Computed values

[r²SCAN] Hf2SnC MAX phase (P63/mmc): Δa/a0 in percent at a ΔV/V0 of 1% = 0.37, Δc/c0 in percent at a ΔV/V0 of 1% = 0.26
[r2SCAN+rVV10] orthorhombic Au2O(SeO3)2 (Pba2, no. 32): Δa/a0 in percent at a ΔV/V0 of 1% = 0.36, relative change in lattice constant b (%) for a volume expansion of 1% = -0.02, Δc/c0 in percent at a ΔV/V0 of 1% = 0.66
[r2SCAN+rVV10] orthorhombic PdSe2 (Pbca): Δa/a0 in percent at a ΔV/V0 of 1% = -0.04, relative change in lattice constant b (%) for a volume expansion of 1% = 0.03, Δc/c0 in percent at a ΔV/V0 of 1% = 1.01
[r2SCAN+rVV10] 3R-molybdenum(IV) telluride (R3m, no. 160): Δa/a0 in percent at a ΔV/V0 of 1% = 0.13, Δc/c0 in percent at a ΔV/V0 of 1% = 0.75
[r²SCAN] C14 MoBe2 (P6_3/mmc, no. 194): Δa/a0 in percent at a ΔV/V0 of 1% = 0.33, Δc/c0 in percent at a ΔV/V0 of 1% = 0.33
[r2SCAN+U] In2VO5 (Pna21): Δa/a0 in percent at a ΔV/V0 of 1% = 0.43, relative change in lattice constant b (%) for a volume expansion of 1% = 0.38, Δc/c0 in percent at a ΔV/V0 of 1% = 0.19
[r2SCAN+rVV10] rhombohedral platinum(IV) sulfide (R-3m, no. 166): Δa/a0 in percent at a ΔV/V0 of 1% = 0.03, Δc/c0 in percent at a ΔV/V0 of 1% = 0.94
[r2SCAN+rVV10] tetragonal In3GaSb4 (I-42m, no. 121): Δa/a0 in percent at a ΔV/V0 of 1% = 0.34, Δc/c0 in percent at a ΔV/V0 of 1% = 0.33
[r²SCAN] tetragonal CaTiO3 (I4/mcm): Δa/a0 in percent at a ΔV/V0 of 1% = 0.38, Δc/c0 in percent at a ΔV/V0 of 1% = 0.23
[r²SCAN] NbFeAs (Pnma): Δa/a0 in percent at a ΔV/V0 of 1% = 0.25, relative change in lattice constant b (%) for a volume expansion of 1% = 0.28, Δc/c0 in percent at a ΔV/V0 of 1% = 0.48
[r²SCAN] orthorhombic Cu2GeSeS2 (Imm2, no. 44): Δa/a0 in percent at a ΔV/V0 of 1% = 0.33, relative change in lattice constant b (%) for a volume expansion of 1% = 0.32, Δc/c0 in percent at a ΔV/V0 of 1% = 0.35
[r²SCAN] Sr3CaO4 (Cmmm): Δa/a0 in percent at a ΔV/V0 of 1% = 0.33, relative change in lattice constant b (%) for a volume expansion of 1% = 0.34, Δc/c0 in percent at a ΔV/V0 of 1% = 0.33
[r²SCAN] Y3Ag3TeS8 (R-3m): Δa/a0 in percent at a ΔV/V0 of 1% = 0.21, Δc/c0 in percent at a ΔV/V0 of 1% = 0.59
[r²SCAN] CuAuGa4 (P4/mmm): Δa/a0 in percent at a ΔV/V0 of 1% = 0.33, Δc/c0 in percent at a ΔV/V0 of 1% = 0.34
[r²SCAN] monoclinic YAg3P2S8 (C2/c, no. 15): Δa/a0 in percent at a ΔV/V0 of 1% = 0.52, relative change in lattice constant b (%) for a volume expansion of 1% = 0.30, Δc/c0 in percent at a ΔV/V0 of 1% = 0.22
[r²SCAN] HfFeSi (Pnma): Δa/a0 in percent at a ΔV/V0 of 1% = 0.31, relative change in lattice constant b (%) for a volume expansion of 1% = 0.35, Δc/c0 in percent at a ΔV/V0 of 1% = 0.34
[r²SCAN] hexagonal Ba3Ga2Al3 (P6_3/mmc, no. 194): Δa/a0 in percent at a ΔV/V0 of 1% = 0.32, Δc/c0 in percent at a ΔV/V0 of 1% = 0.36
[r²SCAN] hexagonal Zr5Pb3Si (P6_3/mcm, no. 193): Δa/a0 in percent at a ΔV/V0 of 1% = 0.31, Δc/c0 in percent at a ΔV/V0 of 1% = 0.37
[r²SCAN] rhombohedral Ba3Mo2O9 (R-3c, no. 167): Δa/a0 in percent at a ΔV/V0 of 1% = 0.27, Δc/c0 in percent at a ΔV/V0 of 1% = 0.46
[r²SCAN] hexagonal Gd3ZnAlS7 (P6_3, no. 173): Δa/a0 in percent at a ΔV/V0 of 1% = 0.31, Δc/c0 in percent at a ΔV/V0 of 1% = 0.38
[r²SCAN] α-AgSbS2 (C2/c): Δa/a0 in percent at a ΔV/V0 of 1% = 0.08, relative change in lattice constant b (%) for a volume expansion of 1% = 0.72, Δc/c0 in percent at a ΔV/V0 of 1% = 0.15
[r²SCAN] tetragonal AgCu2PSe4 (I-42m, no. 121): Δa/a0 in percent at a ΔV/V0 of 1% = 0.26, Δc/c0 in percent at a ΔV/V0 of 1% = 0.47
[r2SCAN+rVV10] monoclinic SbSe2 (C2/m, no. 12): Δa/a0 in percent at a ΔV/V0 of 1% = 0.53, relative change in lattice constant b (%) for a volume expansion of 1% = 0.19, Δc/c0 in percent at a ΔV/V0 of 1% = 0.50
[r2SCAN+U] orthorhombic GdTiO3 (Pnma, no. 62): Δa/a0 in percent at a ΔV/V0 of 1% = 0.26, relative change in lattice constant b (%) for a volume expansion of 1% = 0.38, Δc/c0 in percent at a ΔV/V0 of 1% = 0.36